Simulation summary

## one N atom replacing one O atom in amorphous In-Zn oxide (In:Zn atomic ratio 1:3), at an O site originally bonded to Zn at 1.96 Å, Zn at 1.96 Å, Zn at 2.00 Å, Zn at 2.05 Å
r2SCAN results
remark: a learned potential made the glass; not checked against measurements, and a related check on crystals missed; a single hole may be bound too weakly; one site in one model
transition level below conduction band (0/-1): 0.41 eV
transition level above valence band (0/-1): 0.60 eV

## W(CO)6 adsorbed on the bare a-InGaZnO4 surface (a = amorphous), coverage 0.86 per nm², intact
r2SCAN+rVV10 results
remark: one small patch, and a learned potential made the glass; a bond of the surface opens
net Bader charge on the adsorbate: 0.26 e
vacuum level shift on adsorption: -0.54 eV

## OH/H-terminated Si(100)-(2×1) (one of each per dimer, all OH on the same side of the dimer row), O atom (in CH2O2; bonded to H and C) of reacted HCOOH (inserted into a surface Si-Si bond), coverage 0.85 per nm²
r2SCAN ΔSCF on r2SCAN+rVV10 geometries results
remark: not checked against measurements; other products may be lower
core-level O 1s binding-energy shift (relative to O bonded to H and C in gaseous HCOOH): -3.30 eV
initial-state part of the O 1s shift (relative to O bonded to H and C in gaseous HCOOH): -0.98 eV
final-state (screening) part of the O 1s shift (relative to O bonded to H and C in gaseous HCOOH): -2.32 eV

## wurtzite Ga0.75Sc0.25N containing 12.5 at.% yttrium relative to total cations, stress-free, one quasi-random Ga30Sc12Y6N48 cell
LDA results
remark: the same calculation in r2SCAN+rVV10 missed its lab check
optical permittivity perpendicular to c: 6.33
optical permittivity along c: 6.53

## gas-phase reaction AuMe3(PMe3) + H2O → AuMe2(OH)(PMe3) + CH4
CCSD(T)//PBE0-D3(BJ) results
remark: not checked against measurements
reaction enthalpy at 298 K: -28.0 kJ/mol

## aqueous SiH(SiH3)2-GeH3 + HF2⁻ reaction (Si–Ge cleavage, SiGe cluster model), 3 further explicit waters, etchant at 1 mol/L, associative path
PBE0-D3(BJ)/SMD//B3LYP-D4 results
remark: this method missed its lab check; a lower path may exist; ωB97M-V's barriers for Ge and SiGe are far above those from measured etch rates
Gibbs energy barrier at 25 °C (largest rise from the reactants or any minimum reached first): 121.1 kJ/mol
log10 of the Eyring rate per bond in s⁻¹ (25 °C, 1 mol/L of etchant): -8.4

## amorphous HfO2 film surface with an areal OH density of 6.7/nm², reaction [C5H13O2Si]* + Hf(MeCp)2Me(OMe) → Me* + [C5H13O2Si]Hf(MeCp)2(OMe)* (Hf(MeCp)2Me(OMe) = methoxo(methyl)bis(methylcyclopentadienyl)hafnium) at a full inhibitor layer of trimethoxy(propyl)silane (bound by Si(nPr)(OMe)3 + H* → SiC5H13O2* + CH4O; 2.5 per nm²), 1.19 nm² cell, gas at 10 Pa
transition-state theory on HSE06-D3(BJ)//r2SCAN+rVV10 results
remark: not checked against measurements; from a constrained structure, not a true saddle; one patch of a glass that a learned potential made; with estimated vibrations
Arrhenius activation energy of the reaction from the adsorbed state (250 °C): 3.43 eV
log10 of the rate constant of the reaction from the adsorbed state in s⁻¹ (250 °C): -22.2
log10 of the reaction probability per collision (250 °C): -33.9

## wurtzite GaN containing 4.17 at.% boron relative to total cations, (0001) film at +3% biaxial strain, one quasi-random Ga46B2N48 cell, single domain
LDA results
remark: not checked against measurements
piezoelectric constant e33: 1.15 C/m²
piezoelectric constant e31: -0.17 C/m²
piezoelectric constant e15: -0.13 C/m²
piezoelectric constant e31,f of a clamped film: -0.45 C/m²

## gas-phase reaction e + GeH2(NH3) → GeH(NH3) + H⁺ + 2e
PBE0-D3(BJ)//ωB97X-D3(BJ) results
remark: not checked against measurements
thermochemical threshold energy at 0 K: 16.53 eV

## one bromine atom incorporated in gamma-phase TiAl at the aluminum lattice site 5.5 Å below the (110) surface terminated by aluminum, indices of the four-atom cell
BEEF-vdW on rescaled rev-vdW-DF2 geometries results
remark: the same calculation in rev-vdW-DF2 missed its lab check on pure metals
substitution energy (Br taken from gaseous HBr minus ½ H2, Al returned to solid Al): 2.82 eV

## CoCl2(s) [R-3m], etch reaction CoCl2(s) + 2 NMe3(g) → CoCl2(NMe3)2(g)
r2SCAN+rVV10 results
overall reaction energy per atom removed: -0.46 eV

## amorphous 5:1:6 indium-gallium-zinc oxide, O atom (bonded to 2 In and 2 Zn; 3.15 Å from the defect) at interstitial H (charge -1; as H on metal; nearest metals Zn at 1.9 Å, In at 2.0 Å, In at 2.2 Å, Zn at 3.2 Å and Ga at 3.3 Å)
HSE06 on r2SCAN geometries results
remark: such values missed their lab check; a learned potential made the glass; usually not the lowest form at this charge
quadrupole coupling C_Q of ¹⁷O: -2.26 MHz